Simulation summary

* RuNi2Cu3 (space group Pm): r2SCAN meta-GGA theoretical band gap 0.0 eV
* monoclinic Cs2Rb2AuBr2Cl (space group P2/m, monoclinic): vdW-DF3-opt2 theoretical band gap 3.3 eV
* hexagonal UPdSn (space group P63/mmc, hexagonal): optB86b-vdW theoretical band gap 0.0 eV [experiment: band gap = 0 eV (CaIn2 type, a metal, no gap)]
* MgLu2HfO6 (space group R3): WC theoretical band gap 4.5 eV
* hexagonal mercuric oxide (space group P63mc, hexagonal): HSE06+D3(BJ) theoretical band gap 0.0 eV [experiment: HgO (Pnma): band gap = 2.21 eV (300 K)]
* Ta5Al (space group Cmmm), +1.5% uniaxial strain along [010]: DFT-LDA theoretical band gap 0.0 eV
* orthorhombic strontium stannate (space group Imma, orthorhombic): GW (G₀W₀@PBEsol) theoretical band gap 3.4 eV [experiment: SrSnO3 (perovskite, Pnma): optical gap = 4.06 eV]
* trigonal Hf3Ti3CN2 (space group P31m, trigonal): HSE06 hybrid DFT theoretical band gap 0.0 eV
* Al4N2AsSb (space group Pmm2), -2% biaxial strain in the (100) plane: HSE06 hybrid DFT theoretical band gap 0.0 eV
* TlAlPo2 (space group I4/mcm), +1.5% biaxial strain in the (001) plane: r2SCAN meta-GGA theoretical band gap 0.6 eV
* zinc-blende PbTe (space group F-43m): HSE06 hybrid DFT theoretical band gap 0.9 eV [experiment: PbTe (rock salt, Fm-3m): band gap = 0.31 eV (300 K)]
* WCo2Al (space group Fm-3m): HSE06 hybrid DFT theoretical band gap 0.0 eV
* tetragonal AuZn8 (space group I4/mmm, tetragonal): r2SCAN meta-GGA theoretical band gap 0.0 eV
* tetragonal ordered Cd0.5Zn0.5Se0.25Te0.75 (space group P-4m2, tetragonal): mBJ theoretical band gap 1.9 eV
* Mn3Ge (space group P63/mmc), +2.4% uniaxial strain along [1-100]: r2SCAN meta-GGA theoretical band gap 0.0 eV [experiment: unstrained Mn3Ge (phase not stated): band gap = 0 eV (a metal, no gap)]
* orthorhombic RuPd3Ir2Si3 (space group Imm2, orthorhombic): HSE12s+SOC theoretical band gap 0.0 eV